[r2SCAN+rVV10] SiO2 (amorphous) with 2.1 × 10¹⁴ OSiMe3/cm² and 2.1 × 10¹⁴ OH/cm², etch step (*O)3Si(OSi(CH3)3) + HCl(g) → (*O)3SiCl + Si(CH3)3(OH)(g) (HCl replacing OSi(CH3)3), Si center with Si-O distances of 1.59, 1.61, 1.65 and 1.65 Å before reaction, 1.59 Å bond cleaved, 1.45 nm² simulation cell (remark: one patch of a glass that a learned potential made; one site of one small amorphous model): vacuum-referenced highest occupied eigenvalue of the slab prior to the step = -7.00 eV, vacuum-aligned LUMO level of the starting slab = -1.40 eV, highest occupied eigenvalue of the reacted slab, referenced to the vacuum level, with no gas-phase products present = -7.19 eV, lowest unoccupied eigenvalue of the reacted slab, referenced to the vacuum level, with no gas-phase products present = -1.52 eV
[r²SCAN] amorphous ternary oxide containing indium and zinc in a mole ratio of 1 to 3, O atom (of a hydroxyl; neighbours Zn at 2.02 Å (which has 4 O), Zn at 2.06 Å (4 O), In at 2.20 Å (5 O); H at 0.990 Å; 0.99 Å from the defect) at interstitial H (charge +1; as a hydroxyl; nearest metals Zn at 2.4 Å, Zn at 2.4 Å, Zn at 2.6 Å, Zn at 2.6 Å and In at 2.6 Å) (remark: not checked against measurements; a learned potential made the glass; without the cell's charged background, about 0.2 eV higher per unit of positive charge; with the core hole its sign may differ): initial-state O 1s core-level shift (CLS) from the mean O binding energy in the defect-free film = 1.12 eV, change in the atom's initial-state O 1s binding energy on introducing the defect = 1.11 eV
[RPBE//rev-vdW-DF2] the reaction Ni(iPr-amd)* + H* → Ni* + HiPr-amd* on Ni/Si-terminated NiSi(010) (axes b < a < c), HiPr-amd: N,N'-diisopropylacetamidine, iPr-amd: N,N'-diisopropylacetamidinate (remark: may include a sideways shift of the top layer, which this method favours): reaction barrier referenced to the separately adsorbed reactants = 1.29 eV
[r2SCAN on HSE06 geometries] h-BN in P6_3/mmc, O_N–H_i center, at the measured lattice, charge +1, spin 1/2, about Cs symmetry, nucleus: B with 3 N at 1.43 to 1.45 Å, 2.97 Å from the atom with the most spin, mean of 2 alike: CQ(¹¹B) = 3.70 MHz, Voronoi spin population of the atom = 0.008 electrons
[PBEsol ΔSCF on r2SCAN+rVV10 geometries] bare Pd(111), C atom (bonded to 3 C, and to Pd of the surface) of intact adsorbed Ru(EtCp)2, coverage 0.95 per nm² (remark: not checked against measurements; partly dissociated, with a bond stretched by over 18%): core-level C 1s binding-energy shift (relative to C bonded to 3 C and Ru in gaseous Ru(EtCp)2, after adding the adsorbate-free surface's work function) = -0.56 eV
[rev-vdW-DF2] SiHI2–H bond-breaking step SiH2I2* → SiHI2* + H* on Si-terminated NiSi2(111) with 1.7 PF3 nm⁻² preadsorbed, supercell area of 1.15 nm²: breaking Si-H bond distance at the TS = 1.67 Å, magnitude of the TS imaginary frequency with the slab atoms held fixed = 378 cm⁻¹, q_ads(TS), net Bader charge = -0.21 e, ZPE correction to the forward barrier = -0.09 eV
[rev-vdW-DF2] CHOH adsorbed on the Ir(111) surface with 1.9 preadsorbed Cp ligands per nm², supercell area of 1.61 nm² (remark: the layer has a lower arrangement that the search missed): net Bader charge of the adsorbate = 0.03 e, adsorbate-induced work function change = 0.02 eV, wavenumber of the stiffest harmonic adsorbate mode = 3058 cm⁻¹
[transition-state theory on HSE06//r2SCAN+rVV10 with r2SCAN+rVV10's prefactor] lone In atom adsorbed on Cl-covered Si(100)-2×1 (two Cl per dimer, one on each Si atom) (remark: the same calculation in r2SCAN+rVV10 missed its lab check on barriers; may depend on the cell and k-mesh): site-to-site jump frequency per path along the second-easiest direction at 25 °C = 3.2e+06 s⁻¹, site-to-site jump frequency per path along the second-easiest direction at 100 °C = 4e+07 s⁻¹, site-to-site jump frequency per path along the second-easiest direction at 250 °C = 7.1e+08 s⁻¹, site-to-site jump frequency per path along the second-easiest direction at 400 °C = 3.5e+09 s⁻¹